Simulation summary

Crystal  Symmetry  System  Functional  Remark  Result
C  P6/mmm  B substituting for C, 1 in 36  r2SCAN+rVV10  doubtful  net spin moment of the cell 0.188 μB; largest spin moment on one atom 0.015 μB
trigonal Hg2BeTe3  P3m1, no. 156  V_Te⁰ center (site 6 of 6), 36 atoms per supercell  DFT-r2SCAN  -  net spin moment of the cell 0.000 μB; largest spin moment on one atom 0.000 μB
monoclinic NbKO3  Pm, no. 6  Ir_Nb center, 1/6 substitution  DFT-r2SCAN  -  net spin moment of the cell 2 μB; largest spin moment on one atom 0.906 μB
rhombohedral AlGa7P4As4  R3m, no. 160  Cd_Ga center (site 2 of 7), x_Cd = 14.3%  DFT (LDA)  doubtful: the k-mesh, or the interpolation on it, may be too coarse  net spin moment of the cell 0.000 μB; largest spin moment on one atom 0.000 μB
trigonal Cu2BaGeS4  P3121, no. 152  V_Cu⁰ center, 24 atoms per supercell  DFT-r2SCAN  doubtful: the moment doesn't fit the electron count, so bands are partly filled on this k-mesh  net spin moment of the cell 0.750 μB; largest spin moment on one atom 0.137 μB
rhombohedral Al2GaInP4  R3m, no. 160  V_Ga⁰ center, 32 atoms per supercell  DFT-r2SCAN  doubtful: the moment doesn't fit the electron count, so bands are partly filled on this k-mesh  net spin moment of the cell 1.224 μB; largest spin moment on one atom 0.290 μB
D019 SnFe3  P63/mmc, no. 194  Pt_Sn center, 1/6 substitution  DFT-r2SCAN  doubtful  net spin moment of the cell 47.8 μB
half-Heusler PtTiGe  F-43m, no. 216  Re_Ge center, 1/8 substitution  mBJ  -  net spin moment of the cell 1 μB; largest spin moment on one atom 0.552 μB
alpha-PbO2-type SnO2  -  Cu_Sn center, 1/16 substitution  DFT (LDA)  -  net spin moment of the cell 0.998 μB; largest spin moment on one atom 0.393 μB
cubic GaNiCoSc  F-43m, no. 216  Hf_Sc center, 1/8 substitution  DFT-r2SCAN  doubtful: two programs disagree under PBEsol  net spin moment of the cell 9.223 μB
orthorhombic ScOF  Fddd, no. 70  Ti_Sc center, 1/8 substitution  DFT-PBEsol  -  net spin moment of the cell 1 μB; largest spin moment on one atom 0.630 μB
Sr2HgO2Br2  C2/m  In substituting for Hg, 1 in 4  DFT-PBEsol  -  net spin moment of the cell 0.926 μB; largest spin moment on one atom 0.175 μB
monoclinic CoB2O4  C2/c, no. 15  Sb_Co center, x_Sb = 12.5%  r2SCAN+rVV10  not the ground state; doubtful: the cell isn't fully relaxed  net spin moment of the cell 20 μB; largest spin moment on one atom 2.662 μB
monoclinic GaIn7As6Sb2  Pm, no. 6  V_In⁰ center (site 2 of 7), 32 atoms per supercell  r2SCAN+D3(BJ)  doubtful: the moment doesn't fit the electron count, so bands are partly filled on this k-mesh  net spin moment of the cell 0.667 μB; largest spin moment on one atom 0.064 μB
orthorhombic MgCN2  Pnma, no. 62  S_N center (site 2 of 2), 1/16 substitution  DFT-r2SCAN  -  net spin moment of the cell 1 μB; largest spin moment on one atom 0.167 μB
K2TaNbO6  Cm  Ti substituting for Nb, 1 in 4  r2SCAN+D3(BJ)  doubtful: the moment doesn't fit the electron count, so bands are partly filled on this k-mesh  net spin moment of the cell 0.653 μB; largest spin moment on one atom 0.063 μB
cubic FeAc2LiO6  Fm-3m, no. 225  Li_Fe⁰ center, 40 atoms per supercell  DFT-r2SCAN  not the ground state  net spin moment of the cell 5 μB; largest spin moment on one atom 2.489 μB
scheelite-type BaWO4  I41/a  Na substituting for W, 1 in 8  TASK  -  net spin moment of the cell 4.989 μB; largest spin moment on one atom 0.753 μB
Zn2SiO4-V  Imma  Ag substituting for Zn (site 2 of 3), 1 in 8  BEEF-vdW  -  net spin moment of the cell 0.999 μB; largest spin moment on one atom 0.428 μB
monoclinic Cr2K2O7  C2/c, no. 15  V_Cr⁰ center, 44 atoms per supercell  DFT-r2SCAN  -  net spin moment of the cell 6 μB; largest spin moment on one atom 1.707 μB
monoclinic Al4GaIn3As8  Pm, no. 6  V_Al⁰ center (site 1 of 4), 32 atoms per supercell  DFT-r2SCAN  doubtful: the moment doesn't fit the electron count, so bands are partly filled on this k-mesh  net spin moment of the cell 1.111 μB; largest spin moment on one atom 0.364 μB
ZrS2  -  vanadium substitutional on zirconium in a sheet, x_V = 25%  DFT-r2SCAN  -  net spin moment of the cell 1 μB; largest spin moment on one atom 1.169 μB
Li2Ti6O13  C2/m  In substituting for Ti (site 2 of 3), 1 in 12  DFT-r2SCAN  -  net spin moment of the cell 1 μB; largest spin moment on one atom 0.647 μB
trigonal Pt4TiSe8Te2  P3m1, no. 156  Ti_Pt⁰ center (site 4 of 4), 45 atoms per supercell  HSE06+D3(BJ)  -  net spin moment of the cell 0.119 μB; largest spin moment on one atom 0.046 μB